Computed values

Task: estimate the SOGGA result for strontium magnesium fluoride (SrMgF4) [I41/a, No. 88] (remark: doubtful: it includes the strain energy of another functional's geometry).
Answer: enthalpy of formation -3.64 eV atom⁻¹

Q: What does r²SCAN give for Zr3Pt4As4 [I-42m]?
A: The enthalpy of formation is -0.94 eV atom⁻¹.

Task: estimate the LDA result for HgCd5Se3Te3 [Pm, No. 6] (remark: doubtful: it includes the strain energy of another functional's geometry).
Answer: enthalpy of formation -0.35 eV atom⁻¹

Q: What does RPA@PBEsol give for MgMn2B2 [I4/mmm, No. 139] (remark: doubtful: it includes the strain energy of another functional's geometry)?
A: The enthalpy of formation is -0.10 eV atom⁻¹.

Q: What does MACE-MPA-0 (machine-learned potential) give for Zn2ScPN4 [I-4, No. 82]?
A: The enthalpy of formation is -0.74 eV atom⁻¹.

Q: What does MS-PBEl give for Ba2SrGaO [P4/mmm, No. 123]?
A: The enthalpy of formation is -1.14 eV atom⁻¹.

Q: What does HSE06 give for Sr2LaNbO6 [C2/m, No. 12]?
A: The enthalpy of formation is -3.16 eV atom⁻¹.

Task: estimate the PET-OMat-S (machine-learned potential) result for Ti4MnSe8 [R-3m, No. 166].
Answer: enthalpy of formation -1.02 eV atom⁻¹

Task: estimate the PBEsol result for Pt2CuZn [Cmmm].
Answer: enthalpy of formation -0.36 eV atom⁻¹

Task: estimate the MACE-MPA-0 (machine-learned potential) result for CaGa [Pnma, No. 62].
Answer: enthalpy of formation -0.48 eV atom⁻¹

Q: What does MACE-MPA-0 (machine-learned potential) give for Ba2PtPdSi4 [Amm2]?
A: The enthalpy of formation is -0.60 eV atom⁻¹.

Task: estimate the PBEsol result for V3Fe2 [P4/mmm, No. 123].
Answer: enthalpy of formation -0.15 eV atom⁻¹

Task: estimate the r²SCAN result for Au3Sn [Fm-3m].
Answer: enthalpy of formation 0.03 eV atom⁻¹

Q: What does PBEsol give for ordered Co2VSi1.5Ge0.5 [Amm2, No. 38] (remark: doubtful)?
A: The enthalpy of formation is -0.31 eV atom⁻¹.

Task: estimate the r2SCAN+rVV10 result for GeS [F-43m].
Answer: enthalpy of formation 0.14 eV atom⁻¹
Experiment gives GeS (Pnma) a formation enthalpy of -69 kJ/mol (298 K).

Q: What does PBEsol give for Hf3As4 [C2/m, No. 12]?
A: The enthalpy of formation is -0.83 eV atom⁻¹.

Q: What does SevenNet-l3i5+D3(BJ) (machine-learned potential) give for C20H12F2N4O4 [Cc]?
A: The enthalpy of formation is -0.26 eV atom⁻¹.

Q: What does SevenNet-l3i5 (machine-learned potential) give for Ti2Co3Al [R-3m, No. 166]?
A: The enthalpy of formation is -0.45 eV atom⁻¹.

Q: What does PET-OMat-S (machine-learned potential) give for Tc3Si2Te6 [P-31c]?
A: The enthalpy of formation is 0.07 eV atom⁻¹.

Q: What does HSE06 give for Ca3Ni7SiGe [R-3m, No. 166] (ordering with R-3m symmetry, 100% of pairs unlike) (remark: doubtful: it includes the strain energy of another functional's geometry)?
A: The enthalpy of formation is -0.31 eV atom⁻¹.

Q: What does PBEsol give for Y6O6TeS2 [P-31m, No. 162]?
A: The enthalpy of formation is -3.17 eV atom⁻¹.

Q: What does AM05 give for Zr3B2 [P4/mbm, No. 127] (remark: doubtful: it includes the strain energy of another functional's geometry)?
A: The enthalpy of formation is -0.51 eV atom⁻¹.

Q: What does r²SCAN give for MnFeAu4Zn2 [P4/mmm, No. 123]?
A: The enthalpy of formation is -0.17 eV atom⁻¹.

Task: estimate the PBEsol result for V2Co3Ni3 [Pmmm, No. 47].
Answer: enthalpy of formation -0.21 eV atom⁻¹

Q: What does r²SCAN give for BaHgSb2 [P4/nmm]?
A: The enthalpy of formation is -0.63 eV atom⁻¹.

Q: What does HSE06 give for Mg6Rh2Pt [P-3m1] (remark: doubtful: it includes the strain energy of another functional's geometry)?
A: The enthalpy of formation is -0.57 eV atom⁻¹.

Task: estimate the vdW-DF3-opt1 result for Y4Ir7Ge6 [Im-3m, No. 229].
Answer: enthalpy of formation -0.90 eV atom⁻¹

Q: What does RPA@PBEsol give for Fe3In [Fm-3m, No. 225] (remark: doubtful: it includes the strain energy of another functional's geometry)?
A: The enthalpy of formation is 0.11 eV atom⁻¹.

Task: estimate the r2SCAN+SOC result for WMoPAs3 [Cm] (remark: doubtful: it includes the strain energy of another functional's geometry).
Answer: enthalpy of formation -0.23 eV atom⁻¹

Q: What does HSE06 give for BaSrSnO4 [Cmc21, No. 36]?
A: The enthalpy of formation is -2.45 eV atom⁻¹.

Task: estimate the PET-OMAD-S (machine-learned potential) result for KLi2LaBi2 [P-3m1, No. 164].
Answer: enthalpy of formation -0.70 eV atom⁻¹

Task: estimate the LDA result for RuIrNi2Al4 [Pmm2, No. 25] (remark: doubtful: it includes the strain energy of another functional's geometry).
Answer: enthalpy of formation -0.75 eV atom⁻¹